Computed values

crystal, case, method, remark, "Gibbs energy of the fifth transition state relative to the separated reactants (Si-N breaks, 25 °C) [kJ/mol]"
H₃PO₄-facilitated water attack on cluster-modeled SiCN (SiF₃-N(CH₃)SiH₃) with Si-N bond rupture in an aqueous medium, "extra explicit waters: 3, etchant: 1 M, mechanism: associative", ωB97M-V/C-PCM//B3LYP-D4, "this method missed its lab check; no saddle was found, so a constrained structure stands in for it", 11.4